DFT results

## Sc3C (Immm)
DFT-HSE06 results
Debye characteristic temperature from elastic data: 490.7 K

## LaYMo2O8 (I-4m2)
MACE-MPA-0 (machine-learned potential) results
Debye characteristic temperature from elastic data: 306.8 K

## Pd13Si2 (P-1)
DFT-PBEsol results
Debye characteristic temperature from elastic data: 270.9 K

## Mg2Ge2S3Te3 (Cm)
MACE-MPA-0 (machine-learned potential) results
remark: doubtful: it relaxed to a cell whose proportions differ from the given one's by over 8%
Debye characteristic temperature from elastic data: 183.7 K

## MoCo4 (C2/m)
DFT-r2SCAN results
Debye characteristic temperature from elastic data: 422.1 K

## BaAl2Ga2O7 (P63/m)
DFT-r2SCAN results
Debye characteristic temperature from elastic data: 575.0 K

## Cs2PdSe2 (Pbam)
HISS results
Debye characteristic temperature from elastic data: 147.2 K

## Ti2Au (I4/mmm)
DFT-PBEsol results
Debye characteristic temperature from elastic data: 310.0 K

## ordered CsI0.5Br1.5 (Cm)
DFT-PBEsol results
Debye characteristic temperature from elastic data: 82.38 K

## Sc2SbS (R3m)
DFT-PBEsol results
Debye characteristic temperature from elastic data: 324.4 K

## La7Bi3N2 (Cmmm)
DFT-PBEsol results
Debye characteristic temperature from elastic data: 216.6 K

## HfAu4Ga (Cmmm)
DFT-PBEsol results
Debye characteristic temperature from elastic data: 174.7 K

## La5NiTe2 (Pbam)
DFT-PBEsol results
Debye characteristic temperature from elastic data: 189.4 K

## Au2AgZn (R-3m)
DFT-PBEsol results
Debye characteristic temperature from elastic data: 182.0 K

## ZrHf2S (Cmcm)
DFT-HSE06 results
Debye characteristic temperature from elastic data: 314.2 K

## LaYO2Te (I4mm)
DFT-PBEsol results
Debye characteristic temperature from elastic data: 290.1 K

## Ti2Fe (I4/mmm)
DFT-PBEsol results
Debye characteristic temperature from elastic data: 468.7 K

## Al2Se2Te (Immm)
DFT-PBEsol results
Debye characteristic temperature from elastic data: 290.0 K

## Li8ZnCdN4 (P2/m)
PET-OMat-S (machine-learned potential) results
Debye characteristic temperature from elastic data: 549.7 K

## Fr3Cu2AgSb2 (C2/m)
PET-MAD-S 1.6 (machine-learned potential) results
Debye characteristic temperature from elastic data: 95.14 K

## K4InBr4Cl (I4/m)
PET-OMAD-S (machine-learned potential) results
Debye characteristic temperature from elastic data: 158.7 K

## Y3PSb2 (Fmmm)
DFT-HSE06 results
Debye characteristic temperature from elastic data: 314.4 K

## ZrO2 (Pbcn)
DFT-HSE06 results
Debye characteristic temperature from elastic data: 523.3 K

## PdNi2B (Cmcm)
PET-OMat-S (machine-learned potential) results
Debye characteristic temperature from elastic data: 379.4 K

## Rb2GeClBr3 (Immm)
optB88-vdW results
Debye characteristic temperature from elastic data: 144.1 K

## VPt4Pd2 (C2/m)
DFT-PBEsol results
Debye characteristic temperature from elastic data: 327.2 K

## FeCo4Pd5 (Pmmm)
PET-OMat-S (machine-learned potential) results
Debye characteristic temperature from elastic data: 380.5 K

## Zr2PtGe2 (C2/m)
DFT-PBEsol results
Debye characteristic temperature from elastic data: 335.4 K

## BaSrY2O5 (Cm)
DFT-r2SCAN results
Debye characteristic temperature from elastic data: 387.6 K

## In3GaTeSeS2 (Pm)
DFT-PBEsol results
Debye characteristic temperature from elastic data: 209.0 K

## YScC3N6 (Cm)
DFT-r2SCAN results
Debye characteristic temperature from elastic data: 578.2 K

## Hf3Ni2Ge4 (C2/m)
PET-OMat-S (machine-learned potential) results
Debye characteristic temperature from elastic data: 277.9 K